Computed values

When N occupying the oxygen site in underdense a-InGaZnO4 (ρ = 5.53 g cm⁻³) (at an O site originally bonded to Ga at 1.86 Å, Zn at 1.96 Å, In at 2.11 Å) is calculated with r²SCAN (remark: a learned potential made the glass; not checked against measurements, and a related check on crystals missed; a single hole may be bound too weakly; one site in one model), the effective correlation energy U is 0.18 eV.